formula; case; functional; remark; C_Q(⁷¹Ga) [MHz]; quadrupolar asymmetry parameter η_Q
low-density a-InGaZnO₄ (ρ = 5.53 g/cm³); "Ga atom (bonded to 5 O; 2.67 Å from the defect) at interstitial H (charge -1; as H on metal; nearest metals Zn at 1.7 Å, Zn at 1.9 Å, Zn at 2.1 Å, Ga at 2.7 Å and Zn at 2.7 Å)"; r2SCAN; "such values missed their lab check; a learned potential made the glass; usually not the lowest form at this charge"; -7.8; 0.83